First-principles data

At the r2SCAN-L level, monoclinic ordered MoSnSe2.5S1.5 (Pm) (remark: doubtful: it includes the strain energy of another functional's geometry) shows a mixing enthalpy with respect to Pmmn MoSnS4 and Pmmn MoSnSe4 of -2.974 meV per atom.